{"formula": "V4Ge2N", "sg": "Pbam", "xc": "r2SCAN meta-GGA", "average Bader volume per V atom [Å³]": 10.6, "average Bader volume per Ge atom [Å³]": 18.3, "average Bader volume per N atom [Å³]": 9.9}
{"formula": "Rh₆CuIn₅", "sg": "Cmmm", "xc": "r2SCAN meta-GGA", "average Bader volume per Rh atom [Å³]": 17.6, "average Bader volume per Cu atom [Å³]": 12.0, "average Bader volume per In atom [Å³]": 14.5}
{"formula": "MnRh₂Ir₅", "sg": "I4/mmm", "xc": "r2SCAN meta-GGA", "average Bader volume per Mn atom [Å³]": 8.9, "average Bader volume per Rh atom [Å³]": 13.1, "average Bader volume per Ir atom [Å³]": 15.3}
{"formula": "La₂Ga₃", "sg": "Cmce", "xc": "r2SCAN meta-GGA", "average Bader volume per La atom [Å³]": 25.0, "average Bader volume per Ga atom [Å³]": 24.2}
{"formula": "cesium nonachlorodithallate(III) (Cs₃Tl₂Cl₉)", "sg": "R-3c", "xc": "r2SCAN+rVV10", "average Bader volume per Cs atom [Å³]": 36.7, "average Bader volume per Tl atom [Å³]": 18.0, "average Bader volume per Cl atom [Å³]": 31.0}
{"formula": "RbCe₂AgSe₄", "sg": "Cmcm", "xc": "r2SCAN+rVV10", "average Bader volume per Rb atom [Å³]": 27.4, "average Bader volume per Ag atom [Å³]": 21.4, "average Bader volume per Ce atom [Å³]": 21.5, "average Bader volume per Se atom [Å³]": 36.0}
{"formula": "BaCu₄Ga₂", "sg": "I4/mcm", "xc": "r2SCAN meta-GGA", "average Bader volume per Ba atom [Å³]": 24.7, "average Bader volume per Cu atom [Å³]": 14.8, "average Bader volume per Ga atom [Å³]": 17.8}
{"formula": "La₃Sb₂Se", "sg": "Immm", "xc": "r2SCAN+rVV10", "average Bader volume per La atom [Å³]": 24.2, "average Bader volume per Sb atom [Å³]": 43.5, "average Bader volume per Se atom [Å³]": 35.8}
{"formula": "ScHfRu₂", "sg": "Fm-3m", "xc": "r2SCAN meta-GGA", "average Bader volume per Sc atom [Å³]": 9.7, "average Bader volume per Hf atom [Å³]": 13.3, "average Bader volume per Ru atom [Å³]": 21.5}
{"formula": "Rb₂CoFeSe₄", "sg": "Fddd", "xc": "r2SCAN+rVV10", "average Bader volume per Rb atom [Å³]": 28.1, "average Bader volume per Co atom [Å³]": 13.1, "average Bader volume per Fe atom [Å³]": 12.6, "average Bader volume per Se atom [Å³]": 36.2}
{"formula": "La₂Ni₄InSn₃", "sg": "P-4m2", "xc": "r2SCAN meta-GGA", "average Bader volume per La atom [Å³]": 22.4, "average Bader volume per Ni atom [Å³]": 16.9, "average Bader volume per In atom [Å³]": 21.1, "average Bader volume per Sn atom [Å³]": 23.2}
{"formula": "Sr₃NiTc₂O₉", "sg": "P-3m1", "xc": "r2SCAN+U", "average Bader volume per Sr atom [Å³]": 15.8, "average Bader volume per Ni atom [Å³]": 8.1, "average Bader volume per Tc atom [Å³]": 9.3, "average Bader volume per O atom [Å³]": 12.1}